Simulation summary

Compound, Symmetry, System, Theory, Electron affinity [eV]
(1̄11) triclinic C₂₆H₂₈CdN₄O₈ surface, P1̄, "H-terminated, with H (out of C₃H), C, HO (out of H₂O₂N), H (out of CH₃), CH₂ (out of CH₃), H, HO, HON (out of H₂O₂N), CH, H, CH₂, 3 C (out of C₃H), N, C₃H and 3 C beneath, from the bulk band edges", HSE06, 2.05
SnGe7Te8, R3m, "(01-15) surface, ending in 4 Te over 4 Ge, from the bulk band edges", HSE06, 3.99